Calculations on cesium tin(IV) iodide double perovskite with HSE06@PBE yield a calculated energy gap of 1.0 eV.
Calculations on L10 CuNi (P4/mmm) with GGA-PBEsol (remark: doubtful) yield a density of electronic states g(E) within roughly 0.4 eV on either side of the Fermi level of 1.101 states/eV per atom.